DFT results

[Fe(C2H8N2)(OH)(H2O)3]+ in water, distorted octahedral, quintet, ligand bound by 2 amine N; ligand, in any protonation state: ethylenediamine / B3LYP-D4/C-PCM with no outer waters / shortest bond length from Fe to the ligand's amine N 2.216 Å / longest bond length from Fe to the ligand's amine N 2.223 Å / bond length from Fe to hydroxide 1.959 Å / shortest bond length from Fe to water 2.274 Å / longest bond length from Fe to water 2.290 Å